{"formula": "Na3Bi", "sg": "Fm-3m", "xc": "r2SCAN+rVV10", "mean on site force constant (Na) [N/m]": 26, "mean on site force constant (Bi) [N/m]": 47}